Calculated properties

Calculations on Gd1 Na1 O2 (I4_1/amd) with r²SCAN shifted to the HSE06 gap yield a refractive index at 589 nm (across c) of 1.89 and a refractive index at 589 nm (along c) of 1.93.
Calculations on Cr1 Fe1 Rb1 Te3 (P2_1/m) with r²SCAN+rVV10 yield an electrons per atom (filled shells, Rb 4p) of 6.0, a band centre from the Fermi level (filled shells, Rb 4p) of -11.99 eV, an electrons per atom (filled shells, Fe 3d) of 6.6, a band centre from the Fermi level (filled shells, Fe 3d) of -3.36 eV, an electrons per atom (filled shells, Cr 3d) of 4.9 and a band centre from the Fermi level (filled shells, Cr 3d) of -2.29 eV.
Calculations on C1 La1 Ru2 Zn2 (P4/mmm) with r²SCAN yield an absorption of a small sphere in water (400 to 700 nm) of 16 μm²/μm³ and an absorption of a small sphere in water (700 to 1350 nm) of 5.4 μm²/μm³.
With r²SCAN, we obtain for Mg1 Rh2 V1 (P4/mmm) a shear modulus of 72.6 GPa, a Young's modulus of 190 GPa, a Poisson ratio of 0.31, a density of 8.24 g/cm³, a hydrostatic bulk modulus of 166 GPa and a universal anisotropy index of 0.59.